Simulation summary

a-InGaZnO$_4$, O atom (bonded to 2 In, 1 Ga and 1 Zn; 3.33 Å from the defect) at an O vacancy (charge +2; the missing O was bonded to 3 In and 1 Ga; nearest metals In at 2.2 Å, Ga at 2.4 Å, In at 2.4 Å, In at 2.6 Å and Ga at 3.4 Å) by HSE06 on r²SCAN geometries (remark: such values missed their lab check; a learned potential made the glass) -> ¹⁷O quadrupole coupling constant (C_Q) -1.80 MHz